Simulation summary

r2SCAN+rVV10 with HSE06 band edges gives P63/mmc Zr(10-11) on F-43m InP(110) (remark: this method failed a lab check: a barrier's change between two metals on one substrate) an electron barrier of 0.451 eV and a hole barrier of 0.931 eV. r²SCAN gives MoRe on amorphous SiO2 (remark: a learned potential made the glass) an effective work function of 4.18 eV, a work function of the parted electrode of 4.01 eV and a unrelaxed work of separation of 2.01 J/m². r2SCAN+rVV10 with HSE06 band edges gives Fm-3m Ag(100) on Immm K2PtS2(011) (remark: this method failed a lab check: a barrier's change between two metals on one substrate) an electron barrier of 0.961 eV and a hole barrier of 1.44 eV. r2SCAN+rVV10 with HSE06 band edges gives I-42d CuGaTe2(110) on Fm-3m PbS(110) a valence offset (film less substrate) of 0.293 eV and a conduction offset (film less substrate) of 1.05 eV. r²SCAN gives Ir3W in contact with ZrO2 (remark: a learned potential made the glass; this method failed a lab check: effective work function on HfO₂) an effective work function of 4.62 eV. r2SCAN+rVV10 predicts that the NdZn(110) [Pm-3m]/Pd4S(100) [P-421c] interface has a work of separation of 3.75 J/m², a shortest distance across of 2.38 Å and a contact potential of -1.50 eV. HSE06 + spin-orbit coupling predicts that GaAs/AlAs0.5625P0.4375 on GaAs(001) has an electron barrier from the first layer into the second of -0.121 eV, a hole barrier from the first layer into the second of 0.730 eV, a theoretical first layer's gap of 1.30 eV and a theoretical second layer's gap of 1.91 eV. r2SCAN+rVV10 with HSE06 band edges gives P63/mmc Zr(0001) on F-43m AlAs(110) (remark: this method failed a lab check: a barrier's change between two metals on one substrate) an electron barrier of 0.668 eV and a hole barrier of 1.31 eV. a dielectric-dependent hybrid + spin-orbit coupling predicts that the β-(In0.25Ga0.75)2O3–β-Ga2O3 heterointerface, (001) orientation, at the in-plane lattice constant of β-Al0.25In0.25Ga1.5O3 has an electron barrier from the first layer into the second of 0.273 eV, a theoretical first layer's gap of 4.58 eV and a theoretical second layer's gap of 4.90 eV. r2SCAN+rVV10 gives the PbTiO3(210) [P4mm]/LaScO3(111) [Pnma] interface a work of separation of 2.55 J/m², a shortest distance across of 1.85 Å and an interface dipole of 1.21 eV. r2SCAN+rVV10 gives R-3m La2GeI2(0001) on F-43m GaSb(111)B, fit 2 a work of separation of 0.208 J/m², a shortest distance across of 4.10 Å and an interface dipole of -0.269 eV. r2SCAN+rVV10 gives the Pd(110) [Fm-3m]/B6As(01-12) [R-3m] interface a shortest distance across of 2.03 Å and an interface dipole of -0.0805 eV. r²SCAN predicts that sodium bismuth fluoride (NaBiF4) (P4/mmm) has a strain at the best match to Si(001) that keeps its symmetry of 1.8 %, a smallest cell that fits Si(001) within 2% of 15 Å², a strain at the best simple match to Si(001) that keeps its symmetry of 1.8 % and a strain at the best simple match to Si(001) of 1.8 %. r2SCAN+rVV10 predicts that the InP(110) [F-43m]/MgWO4(110) [P2/c] interface has a work of separation of 0.492 J/m², a shortest distance across of 2.14 Å and an interface dipole of 0.199 eV. r²SCAN predicts that Ir2ZnSi (P4/mmm) has a shear modulus of 97 GPa and a Young's modulus of 255 GPa. r2SCAN with HSE06 band edges predicts that PdSi on InAs(001) (remark: this method failed a lab check: a barrier's change between two contacts on one III–V crystal; this method failed a lab check: a barrier's change between two nitrides or other such compounds on Si or Ge) has an electron barrier of -0.386 eV and a hole barrier of 0.635 eV. r2SCAN+rVV10 predicts that the CaF2(110) [Fm-3m]/ZnS(110) [F-43m] interface has a work of separation of 0.790 J/m², a shortest distance across of 2.08 Å and an interface dipole of -2.34 eV. r2SCAN+rVV10 with HSE06 band edges predicts that Sr2ZnN2(001) [I4/mmm] with a GaAs(110) [F-43m] overlayer has a valence offset (film less substrate) of -0.713 eV and a conduction offset (film less substrate) of -1.03 eV. HSE06 + spin-orbit coupling predicts that the AlGaSb (Al content 93.75%)–InGaSb (In content 25%) heterointerface, (001) orientation, at the in-plane lattice constant of InAs has an electron barrier from the first layer into the second of -0.489 eV, a hole barrier from the first layer into the second of -0.487 eV, a theoretical first layer's gap of 1.39 eV and a theoretical second layer's gap of 0.411 eV. r2SCAN+rVV10 gives the Ti2C(100) [Fd-3m]/BaAg2(121) [Imma] interface a work of separation of 1.57 J/m², a shortest distance across of 2.68 Å and a contact potential of 1.16 eV. r2SCAN+rVV10 gives Fm-3m Ag(100) on C2/m CuNbO3(110) a shortest distance across of 2.43 Å and an interface dipole of -0.279 eV. r2SCAN+rVV10 predicts that the TaS2(0001) [P63/mmc]/La4Ti3O12(0001) [R-3] interface has a shortest distance across of 3.17 Å and an interface dipole of 0.666 eV. r2SCAN+rVV10 with HSE06 band edges predicts that Ge(110) [Fd-3m] with a Mg2Ge(110) [Fm-3m] overlayer, fit 3 has a valence offset (film less substrate) of -0.323 eV and a conduction offset (film less substrate) of -0.573 eV. r2SCAN+rVV10 gives the PbS(100) [Fm-3m]/CdSe(110) [F-43m] interface a work of separation of 0.512 J/m², a shortest distance across of 2.62 Å and an interface dipole of -1.12 eV.